Computed values

Q: What does r²SCAN give for Sc4Pt3Cu [Pm]?
A: The reflectivity at 450 nm is 45 %, the reflectivity at 550 nm is 47 %, the reflectivity at 633 nm is 48 % and the reflectivity at 650 nm is 47 %.

Task: estimate the r²SCAN result for hexagonal Mg₂PtAl₃ [#194].
Answer: reflectivity at 450 nm 63 %, reflectivity at 550 nm 64 %, reflectivity at 633 nm 60 % and reflectivity at 650 nm 58 %

Task: estimate the r²SCAN result for hexagonal MgTa₃S₆ [#182].
Answer: reflectivity at 450 nm 37 %, reflectivity at 550 nm 31 %, reflectivity at 633 nm 30 % and reflectivity at 650 nm 29 %

Q: What does r²SCAN give for tetragonal Sc₅Rh₄Pd [#123]?
A: The reflectivity at 450 nm is 28 %, the reflectivity at 550 nm is 45 %, the reflectivity at 633 nm is 57 % and the reflectivity at 650 nm is 58 %.

Q: What does r²SCAN give for orthorhombic Y₂PdCuAl₄ [#38]?
A: The reflectivity at 450 nm is 54 %, the reflectivity at 550 nm is 56 %, the reflectivity at 633 nm is 55 % and the reflectivity at 650 nm is 56 %.

Task: estimate the r²SCAN result for SrNiPdSn2 [I-4m2].
Answer: reflectivity at 450 nm 46 %, reflectivity at 550 nm 47 %, reflectivity at 633 nm 41 % and reflectivity at 650 nm 40 %

Task: estimate the r²SCAN result for Ca3AuZn2 [P4/mmm].
Answer: reflectivity at 450 nm 46 %, reflectivity at 550 nm 42 %, reflectivity at 633 nm 70 % and reflectivity at 650 nm 73 %

Task: estimate the r²SCAN result for tetragonal Zr₂RuRh [#123].
Answer: reflectivity at 450 nm 43 %, reflectivity at 550 nm 44 %, reflectivity at 633 nm 49 % and reflectivity at 650 nm 50 %

Q: What does r²SCAN give for orthorhombic CuTiS₃ [#62]?
A: The reflectivity at 450 nm is 40 %, the reflectivity at 550 nm is 38 %, the reflectivity at 633 nm is 34 % and the reflectivity at 650 nm is 33 %.

Task: estimate the r²SCAN result for Fe4Co3 [R3m].
Answer: reflectivity at 450 nm 52 %, reflectivity at 550 nm 54 %, reflectivity at 633 nm 56 % and reflectivity at 650 nm 57 %

Q: What does r²SCAN give for tetragonal Ti₄MnIr [#123]?
A: The reflectivity at 450 nm is 52 %, the reflectivity at 550 nm is 59 %, the reflectivity at 633 nm is 57 % and the reflectivity at 650 nm is 57 %.

Q: What does r²SCAN+rVV10 give for orthorhombic Ba₃Pt₂Sb₃ [#63]?
A: The reflectivity at 450 nm is 36 %, the reflectivity at 550 nm is 42 %, the reflectivity at 633 nm is 43 % and the reflectivity at 650 nm is 43 %.